Calculated properties

amorphous HfO2 surface at a coverage of 6.7 OH per nm², S atom (in CH3O3S; bonded to 3 O and C) of reacted MeSO3H (split into CH3O3S (on Hf) and H (on O)), adsorption density 0.84 nm⁻²
functional: PBEsol ΔSCF on r2SCAN+rVV10 geometries
remark: its lab check passed, but had no case like this; one small patch, and a learned potential made the glass; other products may be lower
core-level S 2p3/2 binding energy (from the vacuum level of the adsorbate-free surface, calibrated to one measured line): 172.39 eV

TiN(111) with a mixed O/OH termination (O:OH = 2:1) filling all sites of the next N layer, S atom (in CH3O3S, which has no bond to the surface; bonded to 3 O and C; accepting an H bond from O) of reacted MeSO3H (split into CH3O3S (with no bond to the surface) and H (on O)), adsorption density 1.08 nm⁻²
functional: RPBE ΔSCF on r2SCAN+rVV10 geometries
remark: its lab check passed, but had no case like this; an idealized termination; other products may be lower; the hole is probably overscreened in this small cell
core-level S 2p3/2 binding energy (from the Fermi level, calibrated to one measured line): 168.30 eV

bare Ru(0001), S atom (bonded to 3 Ru of the surface) of reacted H2S (split into S (on Ru) and 2 × H (on Ru)), coverage 0.99 per nm²
functional: RPBE ΔSCF on r2SCAN+rVV10 geometries
remark: other products may be lower
core-level S 2p3/2 binding energy (from the Fermi level, calibrated to one measured line): 161.54 eV

clean Si(100)-p(2×2) with buckled dimers, S atom (bonded to C, and to Si of the surface) of intact adsorbed COS, adsorption density 0.85 nm⁻²
functional: r2SCAN ΔSCF on r2SCAN+rVV10 geometries
remark: its lab check passed, but had no case like this; partly dissociated, with a bond stretched by over 18%
core-level S 2p3/2 binding energy (from the vacuum level of the adsorbate-free surface, calibrated to one measured line): 166.76 eV

α-cristobalite SiO2(101) with 4.9 single silanols per nm², S atom (in C7H12HfNS; bonded to H and Hf; accepting an H bond from O, donating an H bond to O) of the adsorbed product of the step O-Hf(C5H5)(NMe2)2* + H2S → O-Hf(C5H5)(NMe2)(SH)* + HNMe2 (earlier: HfCp(NMe2)3 binds at O-H and loses NMe2 as HNMe2), coverage 0.61 per nm²
functional: HSE06 ΔSCF on r2SCAN+rVV10 geometries
remark: its lab check passed, but had no case like this; the product may have lower forms
core-level S 2p3/2 binding energy (from the vacuum level of the adsorbate-free surface, calibrated to one measured line): 167.90 eV

structurally distorted (100)-oriented cubic TaN with a bare surface, S atom (in SH; bonded to H, and to 2 Ta of the surface) of reacted H2S (split into SH (on Ta) and H (on Ta)), adsorption density 0.65 nm⁻²
functional: r2SCAN ΔSCF on r2SCAN+rVV10 geometries
remark: its lab check passed, but had no case like this; the thin slab distorts; the surface is metastable, as it has a lower form; the slab is probably too thin, so it may be 0.4 eV off; other products may be lower
core-level S 2p3/2 binding energy (from the Fermi level, calibrated to one measured line): 162.60 eV

bare Cu(111) surface, S atom (bonded to 2 H, and to Cu of the surface) of intact adsorbed H2S, adsorption density 1.14 nm⁻²
functional: r2SCAN ΔSCF on r2SCAN+rVV10 geometries
core-level S 2p3/2 binding energy (from the Fermi level, calibrated to one measured line): 164.03 eV

amorphous InGaZnO4 surface at a coverage of 6.9 OH per nm², S atom (bonded to H and C, and to Ga of the surface; donating an H bond to O) of intact adsorbed EtSH, adsorption density 0.86 nm⁻²
functional: PBEsol ΔSCF on r2SCAN+rVV10 geometries
remark: its lab check passed, but had no case like this; one small patch, and a learned potential made the glass; the surface is metastable, as it has a lower form
core-level S 2p3/2 binding energy (from the vacuum level of the adsorbate-free surface, calibrated to one measured line): 168.40 eV

bare W(110) surface, S atom (bonded to 2 C, and to W of the surface) of intact adsorbed thiophene, adsorption density 0.88 nm⁻²
functional: r2SCAN ΔSCF on r2SCAN+rVV10 geometries
remark: its lab check passed, but had no case like this; at best metastable, as a reacted form is lower
core-level S 2p3/2 binding energy (from the Fermi level, calibrated to one measured line): 163.28 eV

hydroxylated monoclinic ZrO2(-111) surface (4.5 bridging OH/nm²), S atom (in CH3O3S; bonded to 3 O and C) of reacted MeSO3H (split into CH3O3S (on Zr) and H (on O)), adsorption density 0.75 nm⁻²
functional: PBEsol ΔSCF on r2SCAN+rVV10 geometries
remark: its lab check passed, but had no case like this; other products may be lower
core-level S 2p3/2 binding energy (from the vacuum level of the adsorbate-free surface, calibrated to one measured line): 173.22 eV

bare Ir(111), S atom (bonded to H and C, and to Ir of the surface) of intact adsorbed MeSH, coverage 0.98 per nm²
functional: r2SCAN ΔSCF on r2SCAN+rVV10 geometries
remark: its lab check passed, but had no case like this
core-level S 2p3/2 binding energy (from the Fermi level, calibrated to one measured line): 163.73 eV